{"compound": "KPb", "space_group": "I41/acd", "method": "r2SCAN shifted to the HSE06 gap", "calculated excess of the optical onset over the energy gap [eV]": 0.30, "direct absorption onset at α = 10 μm⁻¹ [eV]": 1.32, "direct absorption coefficient at 589 nm [per μm]": 65, "ideal PCE at 0.5 μm absorber thickness (direct transitions only) [%]": 20.0}
{"compound": "TmLuCu2O2Se2", "space_group": "P4mm", "method": "HSE06", "remark": "4f levels left out", "calculated min. direct gap [eV]": 2.28}
{"compound": "NiAl₂S₄", "space_group": "No. 166", "method": "r2SCAN+rVV10", "dNN(Al–S) [Å]": 2.17, "dNN(Ni–S) [Å]": 2.41}
{"compound": "NaRhF5", "space_group": "C2/c", "method": "r2SCAN shifted to the HSE06 gap", "calculated excess of the optical onset over the energy gap [eV]": 0.01, "direct absorption onset at α = 10 μm⁻¹ [eV]": 3.81, "direct absorption coefficient at 589 nm [per μm]": 0.00, "ideal PCE at 0.5 μm absorber thickness (direct transitions only) [%]": 7.7}
{"compound": "Ba₂PN₃", "space_group": "No. 2", "method": "HSE06", "calculated min. direct gap [eV]": 3.04, "calculated SOC-corrected band gap [eV]": 2.91}
{"compound": "Pb₄GeTeS₄", "space_group": "No. 160", "method": "r2SCAN+rVV10", "conduction-band density-of-states effective mass [m₀]": 0.40, "effective conduction band density of states (300 K) [cm⁻³]": 6.5e+18, "CB1–CB2 separation [eV]": 0.98, "effective hole mass [m₀]": 0.19, "density-of-states mass md* for holes [m₀]": 0.39, "VB effective density of states at 300 K [cm⁻³]": 6.1e+18}
{"compound": "Ni₃Cu", "space_group": "No. 65", "method": "r²SCAN", "volume [Å^3/atom]": 11}
{"compound": "K₄NaPu₃O₁₂", "space_group": "No. 12", "method": "r2SCAN+U", "zz component of the Na electric-field-gradient tensor in its principal axis system [×10²¹ V/m²]": -0.122, "quadrupole asymmetry parameter for sodium": 0.01, "Na quadrupolar coupling constant CQ (absolute value) [MHz]": 0.308, "highest NQR transition frequency for Na [MHz]": 0.154}
{"compound": "Zr₃RhSe", "space_group": "No. 63", "method": "r²SCAN", "resistivity–mean free path product along the worst axis [×10⁻¹⁶ Ω m²]": 39.5}
{"compound": "Bi₂ZnTiO₆", "space_group": "No. 38", "method": "r²SCAN", "Zn quadrupolar coupling constant CQ (absolute value) [MHz]": 18.4, "highest NQR transition frequency for Zn [MHz]": 4.97, "zz component of the Ti electric-field-gradient tensor in its principal axis system [×10²¹ V/m²]": 6.14, "quadrupole asymmetry parameter for titanium": 0.63, "Ti quadrupolar coupling constant CQ (absolute value) [MHz]": 36.7, "highest NQR transition frequency for Ti [MHz]": 7.52}
{"compound": "Mg₃Ni₂Si", "space_group": "No. 227", "method": "r²SCAN", "reflectivity (450 nm) [%]": 58, "reflectivity (550 nm) [%]": 61, "reflectivity (633 nm) [%]": 66, "reflectivity (650 nm) [%]": 65}
{"compound": "Ag₂Nb₄O₇(SeO₃)₄", "space_group": "No. 2", "method": "r²SCAN", "bulk/shear modulus ratio": 1.90, "compressional wave velocity [km/s]": 4.77, "shear wave velocity [km/s]": 2.66, "vm [km/s]": 2.96, "Debye temperature θD [K]": 361, "minimal lattice thermal conductivity (k_min) [W/mK]": 0.94}